First-principles data

Within an independent-particle absorption spectrum (r2SCAN, shifted to HSE06's gap), chalcopyrite BeSnAs2 (gap: HSE06, wavelength: 1550, thickness: 500) is found to have a calculated optical absorption edge minus bandgap of 0.48 eV, a refractive index at a wavelength of 1550 nm of 3.36 and a birefringence at 1550 nm of 0.160.
Within an independent-particle absorption spectrum (r2SCAN, shifted to HSE06's gap), LaAgCdP2 in P3m1, no. 156 (gap: HSE06, wavelength: 589, thickness: 500) is found to have a calculated optical absorption edge minus bandgap of 0.44 eV, a spread of the absorption onset energy E_onset between polarisations of 0.19 eV, an α(589 nm) of 18.21 per μm, a theoretical maximum solar cell efficiency for a film 500 nm thick of 20.5 %, a refractive index at a wavelength of 589 nm of 5.19 and a birefringence at 589 nm of 0.351.
trigonal Rb2GeF6 (gap: HSE06, wavelength: 589, thickness: 500) was studied in an independent-particle absorption spectrum (r2SCAN, shifted to HSE06's gap), where its calculated optical absorption edge minus bandgap equals 0.33 eV and its spread of the absorption onset energy E_onset between polarisations equals 0.23 eV.